With r2SCAN, we obtain for Hf3NbMn8 (space group P3m1) a states at the Fermi level per eV per atom of its element (Hf 5d) of 0.45, a states at the Fermi level per eV per atom of its element (Nb 4d) of 0.70 and a states at the Fermi level per eV per atom of its element (Mn 3d) of 0.36.
With r2SCAN, we obtain for Sr2Ag2In (space group C2/c, No. 15) a states at the Fermi level per eV per atom of its element (Sr 4d) of 0.60, a states at the Fermi level per eV per atom of its element (Ag 4d) of 0.058, a states at the Fermi level per eV per atom of its element (In 5s) of 0.023 and a states at the Fermi level per eV per atom of its element (In 5p) of 1.27.
With r2SCAN, we obtain for LaHf2N3 (space group P-3m1, No. 164) a states at the Fermi level per eV per atom of its element (La 5d) of 0.46, a states at the Fermi level per eV per atom of its element (La 4f) of 0.12, a states at the Fermi level per eV per atom of its element (Hf 5d) of 0.26 and a states at the Fermi level per eV per atom of its element (N 2p) of 0.063.
With r2SCAN, we obtain for Hf4Ni3Pt (space group Pmm2, No. 25) a states at the Fermi level per eV per atom of its element (Hf 5d) of 0.65, a states at the Fermi level per eV per atom of its element (Ni 3d) of 0.22 and a states at the Fermi level per eV per atom of its element (Pt 5d) of 0.11.
With r2SCAN, we obtain for Ag3S2 (space group Fdd2, No. 43) a states at the Fermi level per eV per atom of its element (Ag 4d) of 0.22 and a states at the Fermi level per eV per atom of its element (S 3p) of 0.75.
Calculations on ZrFe4B4 (space group P42/nmc) with r2SCAN yield a states at the Fermi level per eV per atom of its element (Zr 4d) of 0.15, a states at the Fermi level per eV per atom of its element (Fe 3d) of 0.56 and a states at the Fermi level per eV per atom of its element (B 2p) of 0.064.
With r2SCAN, we obtain for Sc2GeTe (space group R-3m, No. 166) a states at the Fermi level per eV per atom of its element (Sc 3d) of 0.17, a states at the Fermi level per eV per atom of its element (Ge 4s) of 0.00, a states at the Fermi level per eV per atom of its element (Ge 4p) of 0.095, a states at the Fermi level per eV per atom of its element (Te 5s) of 0.00 and a states at the Fermi level per eV per atom of its element (Te 5p) of 0.064.
With r2SCAN, we obtain for Ni2Pt (space group C2/m, No. 12) a states at the Fermi level per eV per atom of its element (Ni 3d) of 1.42 and a states at the Fermi level per eV per atom of its element (Pt 5d) of 0.52.
With r2SCAN, we obtain for AmTa4O11 (space group P6_322, No. 182) a states at the Fermi level per eV per atom of its element (Am 6d) of 0.043, a states at the Fermi level per eV per atom of its element (Am 5f) of 3.16, a states at the Fermi level per eV per atom of its element (Ta 5d) of 0.52 and a states at the Fermi level per eV per atom of its element (O 2p) of 0.035.
Calculations on TiTa2Se2S4 (space group P3m1, No. 156) with r²SCAN+rVV10 yield a states at the Fermi level per eV per atom of its element (Ti 3d) of 0.028, a states at the Fermi level per eV per atom of its element (Ta 5d) of 1.13, a states at the Fermi level per eV per atom of its element (Se 4p) of 0.015 and a states at the Fermi level per eV per atom of its element (S 3p) of 0.14.
With r2SCAN, we obtain for Y5ScCu6 (space group Immm) a states at the Fermi level per eV per atom of its element (Y 4d) of 0.71, a states at the Fermi level per eV per atom of its element (Sc 3d) of 0.73 and a states at the Fermi level per eV per atom of its element (Cu 3d) of 0.087.
With r2SCAN, we obtain for Ca3PdSi3 (space group Cmcm, No. 63) a states at the Fermi level per eV per atom of its element (Ca 3d) of 0.22, a states at the Fermi level per eV per atom of its element (Pd 4d) of 0.16 and a states at the Fermi level per eV per atom of its element (Si 3p) of 0.27.
Calculations on Lu3TlC (space group Pm-3m, No. 221) with r2SCAN yield a states at the Fermi level per eV per atom of its element (Lu 5d) of 0.076, a states at the Fermi level per eV per atom of its element (Lu 4f) of 0.00, a states at the Fermi level per eV per atom of its element (Tl 6s) of 0.001, a states at the Fermi level per eV per atom of its element (Tl 6p) of 0.023 and a states at the Fermi level per eV per atom of its element (C 2p) of 0.004.
With r2SCAN, we obtain for Ba2Pt4InSb3 (space group P-4m2, No. 115) a states at the Fermi level per eV per atom of its element (Ba 5d) of 0.56, a states at the Fermi level per eV per atom of its element (Pt 5d) of 0.38, a states at the Fermi level per eV per atom of its element (In 5s) of 0.10, a states at the Fermi level per eV per atom of its element (In 5p) of 0.61, a states at the Fermi level per eV per atom of its element (Sb 5s) of 0.057 and a states at the Fermi level per eV per atom of its element (Sb 5p) of 0.49.
With r2SCAN, we obtain for Mg2ZrPd (space group F-43m, No. 216) a states at the Fermi level per eV per atom of its element (Zr 4d) of 0.46 and a states at the Fermi level per eV per atom of its element (Pd 4d) of 0.036.
With r2SCAN, we obtain for ErCoIn5 (space group P4/mmm, No. 123) a states at the Fermi level per eV per atom of its element (Er 5d) of 0.36, a states at the Fermi level per eV per atom of its element (Co 3d) of 0.69, a states at the Fermi level per eV per atom of its element (In 5s) of 0.035 and a states at the Fermi level per eV per atom of its element (In 5p) of 0.18.